Simulation summary

| Compound | System | Functional | Remark | Result |
|---|---|---|---|---|
| (101)-oriented alpha-cristobalite SiO2 with a silanol number of 4.9 OH/nm2 (all single silanols) | reaction O-GaMe2* + O → O-GaMe(CH2)* + OH (hydrogen abstraction by a radical; following O-H* + GaMe3 → O-GaMe2* + CH4; the grafted Ga is bonded to one O and one OH of the surface), computational cell spanning 1.63 nm^2 | transition-state theory on HSE06-D3(BJ)//r2SCAN+rVV10 | not checked against measurements | log10 of the barrier-crossing rate in s⁻¹ per vacant site from the gas phase at 300 °C and 1 Torr 4.9; log10 of the barrier-crossing rate in s⁻¹ per vacant site from the gas phase at 400 °C and 1 Torr 4.7 |
| Cl-covered Si(110) | reaction H2(g) + Cl* → H* + HCl(g) (exchange with a surface group; the two bonds swap partners) at a surface Si atom, 1.25 nm² cell | transition-state theory on rev-vdW-DF2//r2SCAN+rVV10 | not checked against measurements; a higher saddle may lie on the way; includes the strain of a crowded layer | log10 r (r in s⁻¹ per free site), from the gas phase at 1 Torr and 400 °C -9.4; log10 r (r in s⁻¹ per free site), from the gas phase at 1 Torr and 600 °C -6.3; log10 r (r in s⁻¹ per free site), from the gas phase at 1 Torr and 800 °C -4.4; log10 r (r in s⁻¹ per free site), from the gas phase at 1 Torr and 1000 °C -3.0 |
| clean GaAs(001)-β2(2×4) | reaction Ga(CH3)3(g) → Ga(CH3)2* + CH3* (dissociative adsorption) at the two atoms of one dimer (bare As and bare As), the dimer is a top one, 2.55 nm² cell | transition-state theory on RPBE//r2SCAN+rVV10 | r2SCAN+rVV10 missed its lab check on barriers; a barrierless path may exist | log10 r (r in s⁻¹ per free site), from the gas phase at 1 Torr and 400 °C -11.7; log10 r (r in s⁻¹ per free site), from the gas phase at 1 Torr and 550 °C -9.4; log10 r (r in s⁻¹ per free site), from the gas phase at 1 Torr and 700 °C -7.7 |
| OH/NH-terminated β-Si3N4(0001) (6.0 OH/nm², 6.0 NH/nm²) | etch step (*N)2(*NH)Si(OH) + HF(g) → (*N)2SiF(OH)···*NH2 (HF adding across the Si-N back bond (to *NH)), lateral cell size: 1.50 nm² | transition-state theory on r2SCAN+rVV10 | this method missed its lab check on barriers; the surface is metastable, as it has a lower form | log₁₀ of the barrier-crossing rate (s⁻¹ per free site) from the gas phase at 25 °C and 1 Torr -7.3; log₁₀ of the barrier-crossing rate (s⁻¹ per free site) from the gas phase at 250 °C and 1 Torr -3.2; log₁₀ of the barrier-crossing rate (s⁻¹ per free site) from the gas phase at 600 °C and 1 Torr -1.0; log10 of the rate constant in s⁻¹ for reaction from the adsorbed state at 25 °C -6.5; log10 of the rate constant in s⁻¹ for reaction from the adsorbed state at 250 °C 1.5; log10 of the rate constant in s⁻¹ for reaction from the adsorbed state at 600 °C 5.8 |
| α-AlF3(01-12) decorated with a single added AlF3 unit | ligand transfer F* + SiCl4 → Cl* + SiFCl3, which hands Cl to the added Al atom (originally bonded to 5 F), in-plane supercell area: 1.92 nm2 | transition-state theory on ωB97M-V//r2SCAN+rVV10 | r2SCAN+rVV10 missed its lab check on barriers; a higher saddle may lie on the way; the barrier may be largely the molecule's release from another site; the products lie above the transition state | log10 r (r in s⁻¹ per free site) from the gas phase at 1 Torr, 150 °C -5.2; log10 r (r in s⁻¹ per free site) from the gas phase at 1 Torr, 250 °C -3.9; log10 r (r in s⁻¹ per free site) from the gas phase at 1 Torr, 350 °C -3.0; log10 of the rate constant (s⁻¹) from the adsorbed state at 150 °C -1.2; log10 of the rate constant (s⁻¹) from the adsorbed state at 250 °C 1.5; log10 of the rate constant (s⁻¹) from the adsorbed state at 350 °C 3.3 |
| Ge(100)-(2×1):Cl with one Cl on each dimer atom | etch step H(g) → H (on its neighbour Ge), with the surface's Ge-Ge parted (the first reaction of H• near the Ge-Ge back bond of (*Ge)2GeCl2; once the site has reacted with 1 Cl2), in-plane supercell area: 1.28 nm2 | transition-state theory on HSE06-D3(BJ)//r2SCAN+rVV10 with a ωB97M-V cluster correction | r2SCAN+rVV10 missed its lab check on barriers; a lower path may exist; another bond may react more easily; includes the strain of a crowded layer; semilocal DFT tends to lower or remove radicals' barriers; the saddle may be that of another motion | log10 r (r in s⁻¹ per free site) from the gas phase at 1 Torr, 25 °C 3.5; log10 r (r in s⁻¹ per free site) from the gas phase at 1 Torr, 250 °C 4.3; log10 r (r in s⁻¹ per free site) from the gas phase at 1 Torr, 600 °C 4.8 |
| H/Si(110) surface, H-covered everywhere but the reaction site | reaction SiH2Cl2(g) → SiHCl2* + H* (dissociative adsorption; SiHCl2 goes to the Ge atom and H to the Si atom) at two bonded surface atoms (bare Si and bare Ge), 1.25 nm² simulation cell | transition-state theory on RPBE//r2SCAN+rVV10 | r2SCAN+rVV10 missed its lab check on barriers | log10 r (r in s⁻¹ per free site), from the gas phase at 1 Torr and 400 °C -5.2; log10 r (r in s⁻¹ per free site), from the gas phase at 1 Torr and 600 °C -3.7; log10 r (r in s⁻¹ per free site), from the gas phase at 1 Torr and 800 °C -2.8; log10 r (r in s⁻¹ per free site), from the gas phase at 1 Torr and 1000 °C -2.1 |
| clean GaN(11-20) surface | reaction SiH4(g) → SiH3* + H* (dissociative adsorption; SiH3 goes to the N atom and H to the Ga atom) at two bonded surface atoms (bare Ga and bare N), 1.14 nm² simulation cell | transition-state theory on HSE06-D3(BJ)//r2SCAN+rVV10 | r2SCAN+rVV10 missed its lab check on barriers | log10 r (r in s⁻¹ per free site), from the gas phase at 1 Torr and 700 °C 3.8; log10 r (r in s⁻¹ per free site), from the gas phase at 1 Torr and 900 °C 3.5; log10 r (r in s⁻¹ per free site), from the gas phase at 1 Torr and 1100 °C 3.4; log10 of the rate constant in s⁻¹ from the adsorbed state at 700 °C 10.8; log10 of the rate constant in s⁻¹ from the adsorbed state at 900 °C 11.2; log10 of the rate constant in s⁻¹ from the adsorbed state at 1100 °C 11.4 |
| otherwise H-passivated 4H-SiC(11-20) | reaction SiH2Cl2(g) → SiHCl2* + H* (dissociative adsorption; SiHCl2 goes to the C atom and H to the Si atom) at two bonded surface atoms (bare Si and bare C), 1.07 nm² simulation cell | transition-state theory on HSE06-D3(BJ)//r2SCAN+rVV10 | r2SCAN+rVV10 missed its lab check on barriers | log10 r (r in s⁻¹ per free site), from the gas phase at 1 Torr and 1100 °C 3.1; log10 r (r in s⁻¹ per free site), from the gas phase at 1 Torr and 1350 °C 2.9; log10 r (r in s⁻¹ per free site), from the gas phase at 1 Torr and 1600 °C 2.8; log10 of the rate constant in s⁻¹ from the adsorbed state at 1100 °C 11.7; log10 of the rate constant in s⁻¹ from the adsorbed state at 1350 °C 11.7; log10 of the rate constant in s⁻¹ from the adsorbed state at 1600 °C 11.7 |
| (010) surface of fluorinated β-Ga2O3, 11.6 F atoms/nm² | ligand transfer F* + SiCl4 → Cl* + SiFCl3, which hands Cl to a top Ga atom (originally bonded to 3 F and 2 O; already with 2 Cl in place of as many F), in-plane supercell area: 1.37 nm2 | transition-state theory on rev-vdW-DF2//r2SCAN+rVV10 | r2SCAN+rVV10 missed its lab check on barriers; the surface is metastable, as it has a lower form | log10 r (r in s⁻¹ per free site) from the gas phase at 1 Torr, 150 °C -19.3; log10 r (r in s⁻¹ per free site) from the gas phase at 1 Torr, 250 °C -15.4; log10 r (r in s⁻¹ per free site) from the gas phase at 1 Torr, 350 °C -12.7; log10 of the rate constant (s⁻¹) from the adsorbed state at 150 °C -12.8; log10 of the rate constant (s⁻¹) from the adsorbed state at 250 °C -8.0; log10 of the rate constant (s⁻¹) from the adsorbed state at 350 °C -4.7 |
| clean Si(001)-2×1 | reaction SiH3CH3(g) → SiH2CH3* + H* (dissociative adsorption; SiH2CH3 goes to the Sb atom and H to the Si atom) at the two atoms of one dimer (bare Si and bare Sb), 2.36 nm² cell | transition-state theory on rev-vdW-DF2//r2SCAN+rVV10 | r2SCAN+rVV10 missed its lab check on barriers | log10 r (r in s⁻¹ per free site), from the gas phase at 1 Torr and 400 °C -0.4; log10 r (r in s⁻¹ per free site), from the gas phase at 1 Torr and 600 °C 0.2; log10 r (r in s⁻¹ per free site), from the gas phase at 1 Torr and 800 °C 0.6; log10 r (r in s⁻¹ per free site), from the gas phase at 1 Torr and 1000 °C 0.9; log10 of the rate constant in s⁻¹ from the adsorbed state at 400 °C 7.1; log10 of the rate constant in s⁻¹ from the adsorbed state at 600 °C 8.3 |